Computed values

* Ir growth on Ir(100) by thermal ALD with alternating pulses of Ir(acac)3 and CH3OH, doses: 10 Pa for 2 s then 100 Pa for 10 s, with 5 s purges, acac: acetylacetonate: a mean-field microkinetic model on optB88-vdW//rev-vdW-DF2 (worse than guessing on published processes) (remark: this model missed its lab check; the model has no sink for the precursor's carbon, so any that stays limits growth; saturation is unsure, as dense layers rebuild the surface; no growth of Ir, with solid C favoured; that may be false, as this functional puts deposition too far uphill) net per-cycle Ir growth at 100 °C 0.00 atoms/nm², net per-cycle Ir growth at 200 °C 0.00 atoms/nm², net per-cycle Ir growth at 300 °C 0.00 atoms/nm², net per-cycle Ir growth at 400 °C 0.00 atoms/nm²